First-principles data

We ran r²SCAN on LaPaB8 in P42/mnm (plane: (0 0 1), along: 1 0 0) and found that its ideal shear strength of the (001) planes along a is 23.8 GPa and its shear strain at the peak stress is 20 %. When HfTi2CdC2 in P63/mmc (plane: (0 0 1), along: 1 0 0) is calculated with r²SCAN, the ideal shear strength of the (001) planes along a is 2.8 GPa and the shear strain at the peak stress is 6 %.